DFT results

LaGdO2 in R-3m | HSE06 (remark: without scattering by electrons or spins, k-mesh untested; metallic, and in good metals electrons carry most of the heat; the lattice part leaves out scattering by electrons, so may be too high) | BTE-calculated a-axis lattice thermal conductivity κL at T = 300 K at the HSE06 level: 29.77 W m⁻¹ K⁻¹ | κL along b at 300 K (BTE, HSE06): 29.77 W m⁻¹ K⁻¹ | phonon thermal conductivity along c at 300 K from Boltzmann transport calculations with the HSE06 hybrid functional: 17.93 W m⁻¹ K⁻¹ | isotopically pure mean κL at 300 K (HSE06, BTE): 27.52 W m⁻¹ K⁻¹ | maximum directional lattice thermal conductivity κ_lat at T = 300 K (BTE with HSE06 force constants): 29.77 W m⁻¹ K⁻¹
RhSbAs in P21/c, monoclinic, (100) slab | r²SCAN+rVV10 | E_surf: 1.3 J/m^2
FePd2Pt5 in P4/mmm, tetragonal | PBEsol | phonon-limited resistivity along the most conductive direction at 300 K: 11.43 micro-ohm cm | average transport spin polarization P (phonon scattering only): 43 % | absolute value of the average spin polarisation of the phonon-limited current: 43 % | max. current spin polarization P_max over all directions (e–ph scattering only): 44 %
K2Sb3S6 in C2/m, monoclinic | G0W0 from r²SCAN | quasiparticle band narrowing at the Fermi energy (G₀W₀ on top of r²SCAN): -4 % | G0W0 occupied bandwidth (r2SCAN starting point): 1.16 eV | G0W0 quasiparticle weight at the Fermi level (r2SCAN starting point): 0.616
LaCu2Sb2 in P4/nmm, tetragonal | r²SCAN, with independent particles | imaginary refractive index k of the film at 193 nm: 2.27 | n (film, λ = 193 nm): 1.39 | film thickness required to reach an optical density of 3 at 193 nm: 48 nm
Sr2ZnIrO6 in P21/c, monoclinic | r²SCAN with the gap of HSE06, with independent particles | imaginary refractive index k of the film at 248 nm: 0.37 | n (film, λ = 248 nm): 1.83
Sr3Zn8 in Immm, orthorhombic | r2SCAN | compression modulus: 45 GPa
CuCo2(PO4)2 in P21/c | r²SCAN+U | calculated bandgap: 1.5 eV